Computed values

BH2 adsorbed on Mo(321) already carrying 3.6 N(CH3)2 adsorbates per square nanometre, 1.11 nm² surface supercell | RPBE//rev-vdW-DF2 (remark: the same calculation in rev-vdW-DF2 missed its lab check on clean surfaces; the layer rearranges into a higher form than its reference, and a lower one may exist) | formation energy ΔEf with respect to gaseous BH3 and H2 -1.74 eV | shift in adsorption energy vs. the clean surface (positive if weaker) 0.56 eV
oxygen vacancy near the a-La2O3/a-SiO2 interface, 4.6 Å deep in a-SiO2 from interface 2, bonded to 2 Si, for EF at the valence band edge of a-La2O3 and O2 molecules as the reservoir | r2SCAN (remark: one site in one model; not checked against measurements) | defect formation energy E_f for q = 0 5.30 eV | defect formation energy E_f for q = -1 9.14 eV
Me-amd adsorbed on Al-terminated Ni2Al3(10-11), Me-amd: N,N'-dimethylacetamidinate | r2SCAN+rVV10//rev-vdW-DF2 (remark: the same calculation in rev-vdW-DF2 missed its lab check) | energy of formation from CH4(g), NH3(g) and H2(g) 2.29 eV
oxygen vacancy near the a-HfO2/a-Al2O3 interface, 1.9 Å deep in a-Al2O3 from interface 1, bonded to 3 Al, for EF at the valence band edge of a-HfO2 and O2 molecules as the reservoir | r2SCAN (remark: one site in one model; not checked against measurements) | defect formation energy E_f for q = +1 3.44 eV | defect formation energy E_f for q = 0 6.24 eV
B(ads) on Rh(211) predosed with B to 10.3 atoms per nm², 1.07 nm² surface supercell | optB88-vdW//rev-vdW-DF2 (remark: the same calculation in rev-vdW-DF2 missed its lab check on clean surfaces) | formation energy ΔEf with respect to gaseous BH3 and H2 -1.10 eV | shift in adsorption energy vs. the clean surface (positive if weaker) 0.81 eV
Ni(CH2CHCH2)Cp adsorbed on Si-terminated NiSi2(111) precovered with 5.2 H per nm², 1.15 nm² surface supercell | rev-vdW-DF2 (remark: this method missed its lab check on clean surfaces) | E_f relative to CpNi(allyl)(g) -1.55 eV | shift in adsorption energy vs. the clean surface (positive if weaker) 0.17 eV
near-interface O interstitial in the m-HfO2(001)/a-SiO2 stack, 2.1 Å into the monoclinic HfO2 from interface 1, bonded to 1 O at charge +2, bonded to 1 Hf + 2 Si at charge -2, Fermi level at the VBM of monoclinic HfO2, against O2 molecules | HSE06 (remark: one site in one model; includes a wider rearrangement of the stack; the defect moves or rebonds away from this site; its depth differs with its charge; not checked against measurements) | defect formation energy E_f for q = +2 -3.04 eV
tetragonal Al3Ru2 [I4/mmm], neutral Al-site vacancy (V_Al) | r2SCAN (remark: not checked against measurements) | formation energy relative to bulk Al 3.28 eV
vacant As site close to the coherent, pseudomorphic In0.5Al0.5As/In0.5Ga0.5As(001) interface, 3.7 Å into the In0.5Ga0.5As from interface 1, at a site bonded to 2 Ga + 2 In, Fermi level at the VBM of In0.5Ga0.5As, against grey As | HISS (remark: one site in one model; not converged with the cell's size; not checked against measurements) | defect formation energy E_f for q = -1 4.29 eV
interstitial O in a-InGaZnO4 at a reduced density of 5.53 g/cm³, at a site where it rests at charge 0 as a peroxide ion, with O bonded to Zn at 2.00 Å, Ga at 2.05 Å, In at 2.38 Å, and O bonded to Zn at 1.97 Å, Zn at 2.11 Å, Fermi level at the conduction band minimum, against ½O2 | r2SCAN (remark: a learned potential made the glass; not checked against measurements, and a related check on crystals missed; a single hole may be bound too weakly; one site in one model; includes a lasting rearrangement of the glass) | E^f (q = -1) -0.46 eV
SiH3SiHSiH3 adsorbed on Si-terminated Mo3Si(110) precovered with 3.0 CO per nm², 1.35 nm² cell | optB88-vdW//rev-vdW-DF2 (remark: the same calculation in rev-vdW-DF2 missed its lab check on clean surfaces; an adsorbate has partly split) | formation energy ΔEf with respect to gaseous SiH4 and H2 -1.87 eV | shift in adsorption energy vs. the clean surface (positive if weaker) -0.03 eV
OC(O)CC(O)O adsorbed on Pt(111) | r2SCAN+rVV10//rev-vdW-DF2 (remark: the same calculation in rev-vdW-DF2 missed its lab check) | energy of formation from H2O(g), CH4(g) and H2(g) 7.12 eV